First-principles data

Calculations on Al₃Co₄Ti (No. 139) (under 3 GPa) with PBEsol+DMFT yield a maximum PM-phase persistent d-shell moment of 0.241 μ_B, an instantaneous d-shell moment (maximum over sites) of 1.580 μ_B and a quasiparticle mass renormalisation of 1.486.
Calculations on Co₅IrMo₂ (No. 38) (under +1.5% shear between [010] and [100]) with PBEsol+DMFT yield a maximum PM-phase persistent d-shell moment of 0.373 μ_B, an instantaneous d-shell moment (maximum over sites) of 1.772 μ_B and a quasiparticle mass renormalisation of 1.559.
Calculations on β-MnO₂ (under biaxial strain of +1.5% in the (001) plane, other dimensions fixed) with PBEsol+DMFT yield a maximum PM-phase persistent d-shell moment of 2.912 μ_B and an instantaneous d-shell moment (maximum over sites) of 3.116 μ_B.
Calculations on TaMoAsSb (Imm2) with PBEsol+DMFT yield a maximum PM-phase persistent d-shell moment of 0.098 μ_B, an instantaneous d-shell moment (maximum over sites) of 1.792 μ_B and a quasiparticle mass renormalisation of 1.087.